Simulation summary

K2TaNbO6 in R3m, (0001)-plane biaxial strain: +1.5%
functional: PBE
remark: doubtful
hole conductivity effective mass (directional harmonic mean): 1.643 m0